We ran r2SCAN+rVV10 on the Hg_Au defect in a sheet of Au₂SnF₈ (1-in-6 replacement) and found that its CBM depth below vacuum is 7.81 eV.

We ran SevenNet-0 (machine-learned potential) on Sn2Si3C4Ge [Imm2] and found that its E_form is 0.25 eV/atom.